- copper in Fm-3m, interstitial H paired with Ag substituting for Cu, 108-site supercell, 2.05 Å apart, sharing 4 host neighbours, H beside 5 Cu: DFT (r2SCAN) (remark: not checked against measurements) binding energy (positive for attraction) -0.106 eV
- aluminum in Fm-3m, O-S pair, with O interstitial and S substituting off-center for Al,, 108-site supercell, 3.01 Å apart, sharing 2 host neighbours, O beside 4 Al, S beside 5 Al: PBEsol on rescaled r²SCAN geometries (remark: not checked against measurements; takes r2SCAN's k-mesh correction, which is too large for this functional; may include binding to the vacancy beside S) binding energy (positive for attraction) 0.266 eV
- Ru in P63/mmc, Ti-C pair (Ti on Ru's site and interstitial C), 96-site supercell, 2.07 Å apart, sharing 4 host neighbours, C beside 5 Ru: RPBE on rescaled r²SCAN geometries (remark: not checked against measurements) binding energy (positive for attraction) 0.437 eV
- one Zn atom on free-standing monolayer 1H-WSe2 with two neighbouring empty Se columns: rev-vdW-DF2 on r²SCAN+rVV10 geometries (remark: the same calculation in r2SCAN+rVV10 missed its lab check) depth of the deepest binding site below the free-atom energy (positive if bound) 0.75 eV, relative energy of the permeation transition state (reference: isolated atom) 0.38 eV, energy change from an adatom on the pristine sheet to the most stable site -0.61 eV, energy of the penetration transition state referenced to the adatom on the pristine sheet 0.52 eV
- one Sn atom on free-standing pristine monolayer 1H-WSe2: rev-vdW-DF2 on r²SCAN+rVV10 geometries (remark: the same calculation in r2SCAN+rVV10 missed its lab check) depth of the deepest binding site below the free-atom energy (positive if bound) 0.97 eV, relative energy of the permeation transition state (reference: isolated atom) 3.95 eV
- isolated Rh atom on substrate-free 1T-TiS2 single layer with a cross-layer S vacancy pair on nearest-neighbour top and bottom sites: rev-vdW-DF2 on r²SCAN+rVV10 geometries (remark: the same calculation in r2SCAN+rVV10 missed its lab check; includes a lasting relaxation of the sheet; the empty opening is metastable) depth of the deepest binding site below the free-atom energy (positive if bound) 5.47 eV, relative energy of the permeation transition state (reference: isolated atom) -4.77 eV, energy change from an adatom on the pristine sheet to the most stable site -0.34 eV, energy of the penetration transition state referenced to the adatom on the pristine sheet 0.36 eV
- single Na atom on free-standing monolayer 1H-MoS2 with a single Mo vacancy: HSE06+rVV10 on r²SCAN+rVV10 geometries (remark: the same calculation in r2SCAN+rVV10 missed its lab check) depth of the deepest binding site below the free-atom energy (positive if bound) 3.34 eV, relative energy of the permeation transition state (reference: isolated atom) -2.54 eV, energy change from an adatom on the pristine sheet to the most stable site -1.88 eV, energy of the penetration transition state referenced to the adatom on the pristine sheet -1.08 eV
- single Bi atom on freestanding pristine monolayer 1H-WS2: r²SCAN+rVV10 (remark: this method missed its lab check) depth of the deepest binding site below the free-atom energy (positive if bound) 0.28 eV, relative energy of the permeation transition state (reference: isolated atom) 8.78 eV, lowest-energy-site energy with respect to bulk bismuth 2.27 eV, ETS for penetration vs. bulk Bi 11.33 eV
- molybdenum in Im-3m, interstitial N paired with Al substituting for Mo, 108-site supercell, 2.37 Å apart, sharing 2 host neighbours, N beside 5 Mo: DFT (r2SCAN) (remark: not checked against measurements; the interaction reaches far, so further shells and periodic images may matter) binding energy (positive for attraction) -0.113 eV
- isolated Cu atom on suspended defect-free single-layer 2H-WSe2, strained 2% biaxially in tension: rev-vdW-DF2 on r²SCAN+rVV10 geometries (remark: the same calculation in r2SCAN+rVV10 missed its lab check) depth of the deepest binding site below the free-atom energy (positive if bound) 0.96 eV, relative energy of the permeation transition state (reference: isolated atom) 0.64 eV
- single Li atom on free-standing monolayer 1H-WS2 with a single W vacancy: r²SCAN+rVV10 (remark: this method missed its lab check) depth of the deepest binding site below the free-atom energy (positive if bound) 4.37 eV, relative energy of the permeation transition state (reference: isolated atom) -3.62 eV, lowest-energy-site energy with respect to bulk lithium -2.75 eV, ETS for penetration vs. bulk Li -2.00 eV, energy change from an adatom on the pristine sheet to the most stable site -2.92 eV, energy of the penetration transition state referenced to the adatom on the pristine sheet -2.18 eV
- copper dialuminide in I4/mcm, N_i-O_i defect pair, θ phase structure, 96-site supercell, 4.42 Å apart, sharing no host neighbours, N beside 4 Al, O beside 4 Al: RPBE on rescaled r²SCAN geometries (remark: not checked against measurements) binding energy (positive for attraction) -0.047 eV
- single W atom on free-standing monolayer 1H-MoS2 with a single Mo vacancy: rev-vdW-DF2 on r²SCAN+rVV10 geometries (remark: the same calculation in r2SCAN+rVV10 missed its lab check) depth of the deepest binding site below the free-atom energy (positive if bound) 15.73 eV, energy change from an adatom on the pristine sheet to the most stable site -13.60 eV
- one Cs atom on free-standing monolayer h-BN with a four-atom hole (one N and its three neighbours): HSE06+rVV10 on r²SCAN+rVV10 geometries (remark: the same calculation in r2SCAN+rVV10 missed its lab check) depth of the deepest binding site below the free-atom energy (positive if bound) 3.96 eV, relative energy of the permeation transition state (reference: isolated atom) -2.93 eV, energy change from an adatom on the pristine sheet to the most stable site -3.68 eV, energy of the penetration transition state referenced to the adatom on the pristine sheet -2.65 eV
- one Ga atom on substrate-free graphene with a V6 hole (one C6 ring removed) and one H attached to each of its 6 rim atoms: r²SCAN+rVV10 (remark: this method missed its lab check) depth of the deepest binding site below the free-atom energy (positive if bound) 1.16 eV, relative energy of the permeation transition state (reference: isolated atom) 0.61 eV, lowest-energy-site energy with respect to bulk gallium 1.87 eV, ETS for penetration vs. bulk Ga 3.64 eV, energy change from an adatom on the pristine sheet to the most stable site -0.18 eV, energy of the penetration transition state referenced to the adatom on the pristine sheet 1.59 eV
- one Pd atom on free-standing monolayer h-BN with a four-atom hole (one B and its three neighbours): r²SCAN+rVV10 (remark: this method missed its lab check) depth of the deepest binding site below the free-atom energy (positive if bound) 4.39 eV, lowest-energy-site energy with respect to bulk palladium 0.05 eV, energy change from an adatom on the pristine sheet to the most stable site -3.09 eV